Simulation summary

crystal  symmetry  case  functional  remark  result
yttrium zinc germanide Y<sub>2</sub>Zn<sub>6</sub>Ge<sub>3</sub>  No. 189  (10-10) face, 12.9 Å film  hybrid DFT (HSE06)  -  electronic DOS in a window of about ±0.2 eV centered on the Fermi energy 0.328 states/eV per atom
Ru3Ir2Co  P-3m1  (10-10) surface, 9.2 Å film  DFT (PBEsol)  -  electronic DOS in a window of about ±0.2 eV centered on the Fermi energy 1.347 states/eV per atom; spin polarisation near the Fermi level -5.82 %; largest on-site spin moment 1.369 μ_B
Ca-Au-Al compound CaAuAl<sub>2</sub>  No. 63  (001) face, 14.0 Å film  r2SCAN+SOC  -  electronic DOS in a window of about ±0.2 eV centered on the Fermi energy 0.524 states/eV per atom
Pd-Ni-In-Bi compound PdNiIn<sub>2</sub>Bi  No. 156  (11-20) face, 6.7 Å film  hybrid DFT (HSE06)  -  electronic DOS in a window of about ±0.2 eV centered on the Fermi energy 0.393 states/eV per atom
lanthanum scandium germanide La<sub>2</sub>ScGe<sub>2</sub>  No. 127  (100) face, 7.5 Å film  DFT (LDA)  -  electronic DOS in a window of about ±0.2 eV centered on the Fermi energy 1.292 states/eV per atom
Co-Pt-Cu compound CoPtCu  No. 99  (110) face, 5.7 Å film  WC  -  electronic DOS in a window of about ±0.2 eV centered on the Fermi energy 1.057 states/eV per atom; spin polarisation near the Fermi level -49.83 %; largest on-site spin moment 2.006 μ_B
Ca-In-Ir-Sn compound CaIn<sub>2</sub>Ir<sub>4</sub>Sn<sub>4</sub>  No. 121  (001) face, 14.5 Å film  optB88-vdW  -  electronic DOS in a window of about ±0.2 eV centered on the Fermi energy 0.447 states/eV per atom
Pd-Ag compound Pd<sub>5</sub>Ag  No. 123  (110) face, 11.7 Å film  DFT (PBEsol)  doubtful  electronic DOS in a window of about ±0.2 eV centered on the Fermi energy 1.678 states/eV per atom
tantalum tungsten sulfide TaWS<sub>4</sub>  No. 59  two-dimensional crystal, 1 layer  r2SCAN+D3(BJ)+SOC  -  electronic DOS in a window of about ±0.2 eV centered on the Fermi energy 0.373 states/eV per atom
Ta-Ru-Al compound Ta<sub>3</sub>Ru<sub>2</sub>Al  No. 123  (110) face, 8.4 Å film  DFT (PBEsol)  -  electronic DOS in a window of about ±0.2 eV centered on the Fermi energy 0.599 states/eV per atom
calcium copper arsenide CaCu<sub>2</sub>As<sub>2</sub>  No. 129  -  WC  -  electronic DOS in a window of about ±0.2 eV centered on the Fermi energy 0.280 states/eV per atom
scandium silver arsenide ScAgAs<sub>2</sub>  -  slab model of the (101) surface, about 11 Å thick (on the ordered crystal's own axes), with Cd for the outermost Ag  TASK  doubtful  electronic DOS in a window of about ±0.2 eV centered on the Fermi energy 0.230 states/eV per atom